Calculated properties

PBEsol on r2SCAN geometries gives vacancy-assisted gold migration in hexagonal CW [#187] (substitutional on the C site, paired with a C vacancy, chemical potentials limited by the elemental phases or spontaneous vacancy formation, competing compounds neglected) (remark: the same calculation in r2SCAN missed its lab check; an upper bound; diffusion in real samples may be far faster) a W-rich activation energy for diffusion via equilibrium vacancies of 5.18 eV and a C-rich activation energy for diffusion via equilibrium vacancies of 5.67 eV.
DFT-r2SCAN gives Os migration by the vacancy mechanism in ScAl [Pm-3m] (on Al's site, paired with a vacancy of Al, rich limits set by the pure elements or spontaneous vacancies, ignoring other compounds) (remark: this method missed its lab check; diffusion in real samples may be far faster) a Sc-rich activation energy for diffusion via equilibrium vacancies of 3.31 eV and an Al-rich activation energy for diffusion via equilibrium vacancies of 4.30 eV.
RPBE on r2SCAN geometries gives Cd migration by the vacancy mechanism in TiSi2 [Cmcm] (on Si's site, paired with a vacancy of Si, axes a < c < b, rich limits set by the pure elements or spontaneous vacancies, ignoring other compounds) (remark: the same calculation in r2SCAN missed its lab check; diffusion in real samples may be far faster) a Ti-rich activation energy for diffusion via equilibrium vacancies of 0.69 eV and a Si-rich activation energy for diffusion via equilibrium vacancies of 1.38 eV.
PBEsol on r2SCAN geometries gives vacancy-assisted antimony migration in cubic CTi [#225] (substitutional on the Ti site, paired with a Ti vacancy, chemical potentials limited by the elemental phases or spontaneous vacancy formation, competing compounds neglected) (remark: the same calculation in r2SCAN missed its lab check; a lower path may be missing; diffusion in real samples may be far faster) a Ti-rich activation energy for diffusion via equilibrium vacancies of 8.18 eV and a C-rich activation energy for diffusion via equilibrium vacancies of 7.51 eV.
DFT-r2SCAN gives vacancy-assisted rhodium migration in cubic W [#229] (replacing tungsten, with a tungsten-site vacancy as its partner) (remark: this method missed its lab check on differences between solutes) an activation energy of diffusion with equilibrium vacancies of 4.82 eV and an Ea for diffusion at constant cv of 1.21 eV.